crystal, case, method, remark, non-dissociative adsorption energy (negative if bound) [eV]
"dehydrated surface of amorphous SiO2 bearing strained, exposed Si centers and 1.4 free OH groups per square nanometer", "PH3 adsorbed, A = 1.45 nm² per cell", HSE06-D3(BJ)//r²SCAN+rVV10, not checked against measurements; one patch of a glass that a learned potential made; the slab has a lower form, -0.72